formula; symmetry; case; method; remark; result
a-InGaZnO (In:Ga:Zn = 1:1:4); -; "O atom (bonded to 1 In and 3 Zn; 3.39 Å from the defect) at an O vacancy holding one H (charge -1; as H on metal; the missing O was bonded to 1 Ga and 2 Zn; nearest metals Zn at 1.6 Å, Zn at 1.7 Å, Zn at 2.1 Å, Zn at 2.2 Å and Zn at 3.3 Å)"; r2SCAN; "such values missed their lab check; a learned potential made the glass; it may ionize in a larger cell; metals trap two of the electrons, and in HSE06 such forms are almost never as stable as charge +1; includes a lasting rearrangement of the glass"; "nuclear quadrupole coupling constant C_Q of ¹⁷O -3.17 MHz; asymmetry parameter of the nuclear quadrupole interaction 0.77"
Ge(100)-(2×1) with coadsorbed OH and H (one pair per dimer, all OH along one edge of the dimer row); -; "band of the antisymmetric deformation of CH3 bonded to C (mixed with the scissor of CH2 bonded to C and N; 6 modes per cell) at the reacting site after the step O-H* + Hf(NEtMe)4 → O-Hf(NEtMe)3* + HNEtMe, 1.3 nm² supercell"; PBEsol; "not checked against measurements; the product may have lower forms; rough, from few k-points"; IR intensity per cell summed over both in-plane directions 50 km/mol
hexagonal niobium disilicide; P6_222; -; RPBE + defect scattering theory; "not checked against measurements; this defect holds the excess only above a site fraction of about 7e-04 at 400 °C"; residual resistivity per at.% excess Si (dilute limit, off-center Si on the Nb site as the compensating defect) 58.6 μΩ-cm
clean Cu(111); -; "reaction AcOH → C2H3O2* + H* (by C-H scission; AcOH = acetic acid), 0.88 nm² surface unit cell"; optB88-vdW//r²SCAN+rVV10; not checked against measurements; reaction energy to the adsorbed products, relative to the separated reactants 0.25 eV
perovskite SrTiO3 with 1 Ga for Ti and 1 interstitial H in 4 formula units; -; lowest arrangement found, stress-free, space group Pm, pseudocubic axes a ≤ b ≤ c; r²SCAN+rVV10; "not checked against measurements; the cell is polar, so this may be a frozen ferroelectric's response; omits the quantum motion that keeps real SrTiO3 non-polar; includes local shifts around the defects"; ionic polarisation (point-charge model, formal valences) 12.1 μC cm⁻²
gaseous MoCl4; -; name: molybdenum tetrachloride; ωB97M-V//ωB97X-D3(BJ); not checked against measurements; "ionization energy without geometry relaxation 9.15 eV; adiabatic ionization energy 8.97 eV; vertical EA 2.05 eV; adiabatic EA 2.92 eV; first VDE of the corresponding monoanion 3.54 eV"
monoclinic hafnia; P2_1/c; ruthenium on the hafnium site, charge 0, spin 1, about C1 symmetry, nucleus: O with 3 Hf at 2.15 to 2.28 Å and 1 Ru at 2.19 Å, 2.19 Å from the atom with the most spin; HSE06; -; Np↑ − Np↓ in the atom's PAW sphere 0.013 electrons
a-InGaZnO4; -; "O atom (bonded to 1 In, 2 Ga and 1 Zn; to 2 Ga and 1 Zn without the defect; 2.32 Å from the defect) at interstitial H (charge -1; as a hydroxyl; nearest metals Zn at 2.3 Å, Zn at 2.5 Å, Ga at 2.6 Å, Zn at 2.6 Å and Ga at 2.7 Å)"; HSE06 on r²SCAN geometries; "such values missed their lab check; a learned potential made the glass; metals trap two of the electrons, and in HSE06 such forms are almost never as stable as charge +1"; nuclear quadrupole coupling constant C_Q of ¹⁷O 3.01 MHz
gaseous GeCl3(NC4H8); -; name: trichloro(pyrrolidino)germane; ωB97X-D3(BJ); -; "Hirshfeld charge of the germanium atom 0.45 e; least positive Hirshfeld partial charge among the chlorine atoms -0.15 e; max. Hirshfeld charge on one Cl atom -0.12 e; Hirshfeld charge on the pyrrolidino ligand -0.05 e"
isolated neutral H–V atom pair; -; lowest state found, E(AB) − E(A) − E(B); scalar-relativistic LDA; not checked against measurements; "V(r = 1.2 Å) -0.835 eV; V(r = 1.3 Å) -1.837 eV"
indium gallium oxide (amorphous, 1 In per 1 Ga); -; "O atom (neighbours Ga at 1.79 Å (which has 3 O), In at 2.08 Å (6 O), In at 2.15 Å (5 O); 2.95 Å from the defect) at an O vacancy (charge +1; the missing O was bonded to 1 In and 2 Ga; nearest metals In at 1.5 Å, Ga at 1.8 Å, Ga at 3.5 Å, Ga at 3.5 Å and In at 3.5 Å)"; LAK on r²SCAN geometries; "a learned potential made the glass; this form is never the stable one in HSE06"; "s contribution to the local spin moment in the PAW sphere 0.003 electrons; np↑ − np↓ within the atomic PAW sphere 0.058 electrons"
gaseous [CuH]2; -; name: copper monohydride dimer; ωB97M-V//ωB97X-D3(BJ); not checked against measurements; "adiabatic IE with rearrangement upon ionization 7.80 eV; vertical EA 1.27 eV; adiabatic EA 1.34 eV; first VDE of the corresponding monoanion 1.42 eV"
the gas-phase dissociative ionization e⁻ + GaCl(OH2) → Ga(OH2) + Cl⁺ + 2 e⁻; -; -; CCSD(T)//ωB97X-D3(BJ); not checked against measurements; thermodynamic energy threshold E_thr at 0 K 17.72 eV
Re adatom on pristine freestanding monolayer h-BN; -; at the site where it adsorbs; r²SCAN+rVV10; this method missed its lab check; distance from the sheet's mid-plane 3.17 angstrom
α-cristobalite SiO2(101) surface with 4.9 single silanol groups per nm²; -; "band of the Si-O stretch of OH bonded to Si (mixed with the bend of OH bonded to Si; motion of the slab's own bonds; 2 modes per cell) at the reacting site before the step Mo(CO)6 → Mo(CO)5* + CO, 1.6 nm² supercell"; r²SCAN+rVV10; not checked against measurements; infrared band strength per cell for out-of-plane polarisation 290 km/mol
a-InGaZnO (In:Ga:Zn = 1:1:2); -; "O atom (bonded to 1 In and 3 Zn; 2.65 Å from the defect) at interstitial H (charge -1; as a hydroxyl; nearest metals Zn at 2.3 Å, Zn at 2.4 Å, In at 2.5 Å, Zn at 2.8 Å and Zn at 3.1 Å)"; LAK on r²SCAN geometries; "such values missed their lab check; a learned potential made the glass; metals trap two of the electrons, and in HSE06 such forms are almost never as stable as charge +1"; nuclear quadrupole coupling constant C_Q of ¹⁷O -2.29 MHz